Simulation summary

Compound  Symmetry  Case  Method  Remark  Result
Ga4AlP4As  Imm2  +1.6% biaxial strain in the (010) plane  r²SCAN  -  strain energy per atom 6.110 meV/atom; mean in-plane stress σ_∥ (positive = tensile) 2.886 GPa
InGaAl2N4  P-42m  +2.4% biaxial strain in the (110) plane  PET-OMat-S (machine-learned potential)  -  strain energy per atom 15.17 meV/atom; mean in-plane stress σ_∥ (positive = tensile) 8.110 GPa
rock-salt SrSe  Fm-3m  -3.6% biaxial strain in the (001) plane, other dimensions held  PET-MAD-S 1.6 (machine-learned potential)  -  strain energy per atom 33.57 meV/atom; mean in-plane stress σ_∥ (positive = tensile) -5.366 GPa
In₅As₂Sb₃  Imm2  -4.5% equibiaxial strain in (001)  r²SCAN+D4  -  strain energy per atom 30.59 meV/atom; mean in-plane stress σ_∥ (positive = tensile) -3.570 GPa
Pt₅Au  P4/mmm  -2.4% equibiaxial strain in (001)  EAM (force field)  -  strain energy per atom 7.453 meV/atom; mean in-plane stress σ_∥ (positive = tensile) -3.393 GPa
GeSi5  I-4m2  -2% uniaxial strain along [110]  r²SCAN  -  strain energy per atom 3.349 meV/atom; uniaxial stress (tension positive) -2.558 GPa
cubic indium mononitride  -  -2.4% equibiaxial strain in (001)  PET-OMAD-S+D3(BJ) (machine-learned potential)  -  strain energy per atom 7.699 meV/atom; mean in-plane stress σ_∥ (positive = tensile) -3.405 GPa
W₂S₃Te  P3m1  uniaxial [112̄0] strain of +2%  vdW-DF2  -  strain energy per atom 4.047 meV/atom; uniaxial stress (tension positive) 2.761 GPa
Na₂TaBiO₆  R3  +0.8% equibiaxial strain in (101̄0)  MACE-MPA-0 (machine-learned potential)  -  strain energy per atom 1.158 meV/atom; mean in-plane stress σ_∥ (positive = tensile) 1.757 GPa
Sr₂Sc₃InO₈  Cm  +1.5% equibiaxial strain in (100)  r²SCAN+SOC  -  strain energy per atom 4.793 meV/atom; mean in-plane stress σ_∥ (positive = tensile) 3.927 GPa
Cs₂PoBrCl₅  I4mm  +2% equibiaxial strain in (100)  GGA-PBEsol  -  strain energy per atom 1.618 meV/atom; mean in-plane stress σ_∥ (positive = tensile) 0.374 GPa
HfSn₂S₅Se  Cm  uniaxial [001] strain of -3%  r²SCAN+D3(BJ)  -  strain energy per atom 2.269 meV/atom; uniaxial stress (tension positive) -1.111 GPa
In₂GaAl₂P₅  I4̄m2  strained +2.25% in shear between [110] and [001]  BLYP  -  strain energy per atom 1.924 meV/atom; shear stress 1.138 GPa
Hg5SSeTe3  R3m  +2% uniaxial strain along [0001], other dimensions held  Stillinger-Weber (force field)  -  strain energy per atom 2.821 meV/atom; uniaxial stress (tension positive) 1.460 GPa
Ba2NF  R-3m  +0.8% biaxial strain in the (0001) plane  BLYP  -  strain energy per atom 1.018 meV/atom; mean in-plane stress σ_∥ (positive = tensile) 0.823 GPa
tetragonal BaO2  I4/mmm  +1.5% shear strain between [001] and [110]  WC  -  strain energy per atom 0.304 meV/atom; shear stress 0.410 GPa
GaAl2As2Sb  Imm2  +2.4% biaxial strain in the (010) plane  r²SCAN+D4  -  strain energy per atom 12.84 meV/atom; mean in-plane stress σ_∥ (positive = tensile) 3.394 GPa
BaSnF6  Fm-3m  -1.6% biaxial strain in the (001) plane  PBEsol+D3  -  strain energy per atom 5.174 meV/atom; mean in-plane stress σ_∥ (positive = tensile) -2.350 GPa
K3HCl2  P-3m1  +0.75% uniaxial strain along [11-20]  GGA-PBEsol  -  strain energy per atom 0.095 meV/atom; uniaxial stress (tension positive) 0.146 GPa
Mg₅S₃SeTe  Imm2  strained +4.5% in shear between [100] and [010]  LDA  -  strain energy per atom 1.779 meV/atom; shear stress 0.508 GPa
Pd₄PtAg₄  I4/mmm  uniaxial [001] strain of -2%  PET-OMat-S (machine-learned potential)  -  strain energy per atom 1.347 meV/atom; uniaxial stress (tension positive) -1.176 GPa
Sc3In3Ga2N8  P2/m  +1.2% biaxial strain in the (010) plane  GGA-PBEsol  -  strain energy per atom 3.971 meV/atom; mean in-plane stress σ_∥ (positive = tensile) 4.623 GPa
MgCdS2  P-4m2  -3.6% biaxial strain in the (001) plane  GGA-PBEsol  -  strain energy per atom 10.23 meV/atom; mean in-plane stress σ_∥ (positive = tensile) -1.972 GPa
zinc blende beryllium monoxide  -  +2% biaxial strain in (110), no Poisson relaxation  r²SCAN  -  strain energy per atom 8.794 meV/atom; mean in-plane stress σ_∥ (positive = tensile) 10.46 GPa
alpha-dimagnesium tricarbide  -  -3.6% equibiaxial strain in (001)  vdW-DF  -  strain energy per atom 21.06 meV/atom; mean in-plane stress σ_∥ (positive = tensile) -6.903 GPa
Al₂S₂IBr  Cm  strained +1.2% in shear between [010] and [100]  rVV10  -  strain energy per atom 0.104 meV/atom; shear stress 0.101 GPa
Rb₂LiIrBr₆  P3̄m1  +1.2% equibiaxial strain in (112̄0)  r²SCAN  -  strain energy per atom 0.720 meV/atom; mean in-plane stress σ_∥ (positive = tensile) 0.306 GPa
CaHfGeO₅  C2/c  +1% equibiaxial strain in (001)  r²SCAN  -  strain energy per atom 1.770 meV/atom; mean in-plane stress σ_∥ (positive = tensile) 2.111 GPa
Cu  Fm-3m  +5.4% shear strain between [001] and [110]  SCAN+rVV10  doubtful  strain energy per atom 11.21 meV/atom
NiAs-type baria  -  uniaxial [11̄00] strain of +2.4%  PET-OMat-S (machine-learned potential)  -  strain energy per atom 2.371 meV/atom; uniaxial stress (tension positive) 1.540 GPa
B₃N₂P  Imm2  -0.5% equibiaxial strain in (100)  r²SCAN  -  strain energy per atom 1.028 meV/atom; mean in-plane stress σ_∥ (positive = tensile) -3.849 GPa
Al₂NP  Pmn2₁  +1.5% equibiaxial strain in (001)  rMS-RPBEl  -  strain energy per atom 5.723 meV/atom; mean in-plane stress σ_∥ (positive = tensile) 4.115 GPa